Calculated properties

Task: estimate the PBEsol result for rhombohedral AlGaSc2S6 (R3, no. 146) (uniaxial strain ε = +1% along [0001]).
Answer: volume 19.3 Å³ per atom

Task: estimate the r2SCAN result for hexagonal Mo3NbN4 (P-6m2, no. 187) (P-6m2 ordered phase, 12% dissimilar pairs).
Answer: volume 10.2 Å³ per atom

Task: estimate the r2SCAN result for triclinic Sb5Al3P4As4 (P1, no. 1) (remark: doubtful: it relaxed to a cell whose proportions differ from the given one's by over 8%).
Answer: computed band gap 0.57 eV

Task: estimate the PBE result for simple cubic Sb.
Answer: mean Fermi velocity 15.84 10⁵ m/s, shear modulus (Hill average) 23.00 GPa, Young's modulus (Hill average) 60.78 GPa, elastic constant C11 140.9 GPa, elastic constant C12 14.46 GPa and elastic constant C44 9.82 GPa
When Sb (rhombohedral, R-3m) is measured, the Young's modulus is 78 GPa. When Sb (trigonal, R-3m) is measured, the shear modulus is 20 GPa.

Task: estimate the PBEsol result for rhombohedral MoCrC2 (R-3m, no. 166).
Answer: net magnetic moment 0.39 μB per atom

Q: What does r2SCAN+rVV10 give for orthorhombic Cs2S3 (Cmc2_1, no. 36) (applied [010]–[001] shear of +1.8%)?
A: The hole mass (harmonic mean over directions) is 3.147 m_e, the energy relative to the unstrained cell is 0.231 meV/atom and the shear stress is 0.121 GPa.

Task: estimate the revTPSS result for HfRhGe (P-62m).
Answer: density of states within about 0.2 eV of the Fermi level 0.646 states/eV per atom

Task: estimate the PET-OMat-S+D3(BJ) (machine-learned potential) result for ZnGeN2 (P3m1).
Answer: lowest optical phonon at the zone centre (negative if imaginary) 120.1 cm⁻¹